First-principles data

Formula & System & Method & Remark & Result \\
\hline
substitutional N on an O site near the amorphous Al$_{2}$O$_{3}$/amorphous InGa$_{3}$Zn$_{2}$O$_{8}$ interface & layer: amorphous InGa$_{3}$Zn$_{2}$O$_{8}$, distance from interface 1: 6.3 Å, bonded atoms: 1 Ga + 2 In + 1 Zn & HISS & one site in one model; a metastable level in HSE06; not converged with the cell's size; the same calculation in HSE06 missed its lab check & +1/0 CTL referenced to the VBM of amorphous InGa$_{3}$Zn$_{2}$O$_{8}$ 2.81 eV \\
substitutional Ga on an Hf site near the amorphous HfO$_{2}$/amorphous InGa$_{3}$Zn$_{2}$O$_{8}$ interface & site in the amorphous HfO$_{2}$ film, 6.1 Å off interface 1, CN = 7 (O) & DFT-HSE06 & one site in one model; a metastable level; this method missed its lab check & 0/-1 CTL referenced to the VBM of amorphous InGa$_{3}$Zn$_{2}$O$_{8}$ 1.43 eV; E$_{CBM}$(a-InGa$_{3}$Zn$_{2}$O$_{8}$) − ε(0/-1) 1.43 eV; 0/-1 CTL referenced to the VBM of amorphous HfO$_{2}$ 0.91 eV; E$_{CBM}$(a-HfO$_{2}$) − ε(0/-1) 4.64 eV \\